ordered Mg0.5Zn2.5Hf2 (space group P4/mmm)
functional: PBEsol
incompressibility: 106 GPa

Al2As3B (space group I-4m2), (100) surface plane, 7.5 Å film
functional: LDA
conduction band minimum below the vacuum level: 4.91 eV

orthorhombic TlO4Cl (space group Pnma), (010) surface, 8.6 Å film
functional: r²SCAN
ionization potential (IP): 7.56 eV

CaTl3 (space group Pm-3m), (111) surface, 16.5 Å film
functional: r²SCAN
mean nearest-neighbour (NN) spacing: 3.347 Å
geometric slab thickness excluding atomic radii: 14.07 Å
minimum atomic pair distance r_min: 3.312 Å

PtSbSe (space group Pmn2_1), (010) surface plane, 5.2 Å film
functional: r²SCAN
remark: doubtful
electronic density of states near the Fermi level (within about 0.2 eV): 0.470 states/eV per atom

ZrNiAuAl (space group P-3m1), (10-10) surface, 11.0 Å film
functional: PBEsol
γ_surf: 2.24 J/m^2

Al7P3As4 (space group R3m), neutral As-on-Al antisite (site 1 of 7), 42-atom cell, from the pure elements
functional: LDA
remark: doubtful: it includes the strain energy of another functional's geometry
defect formation energy: 2.50 eV

SrMg5In2 (space group Immm), neutral Mg-on-In antisite, 24-atom cell
functional: r²SCAN
mean radial displacement of the defect's first coordination shell (positive outward): 0.025 Å
largest displacement of a host atom: 0.052 Å

PdAgSn4 (space group P4/mmm)
functional: r²SCAN
lattice parameter along the a axis: 4.653 Å
unit cell dimension c: 6.674 Å

indium copper oxide InCu7O4 (space group C2/m)
functional: MACE-MPA-0 (machine-learned potential)
incompressibility: 66 GPa

lanthanum chromium sulfide LaCrS3 (space group Pnma), (010) surface plane, 7.5 Å film
functional: AM05
magnetization M: 0.60 μ_B/atom

C2N2H5Cl (space group Cmc21), sheet, 2 layers
functional: rev-vdW-DF2
calculated smallest direct gap: 3.996 eV

gillardite (Cl2Cu3H6NiO6), neutral vacancy on the Cu sublattice, 36-atom cell
functional: r²SCAN+rVV10
cell spin magnetic moment: 7 μ_B
max. atomic spin moment m_s: 0.973 μ_B

CN4Nb2Zr3 (space group Cm), W-on-Nb substitution (next to 3 C and 3 N), 1 in 6
functional: r²SCAN+SOC
electronic density of states near the Fermi level (within about 0.4 eV): 0.318 states/eV per atom

Cd5HgSSe5 (space group R3), neutral H at an interstitial site, 24-atom cell, from the pure elements
functional: r²SCAN
defect formation energy: 1.59 eV

intermetallic Zr2AgAl2 (space group P4/mbm)
functional: r²SCAN+SOC
remark: doubtful: it includes the strain energy of another functional's geometry
ΔE_f: -0.41 eV per atom